Calculated properties

CuZnS2O8 (C2/m), biaxial ε_∥ = +0.75%, (001) plane
functional: HISS
net spin moment: 0.1 Bohr magnetons per atom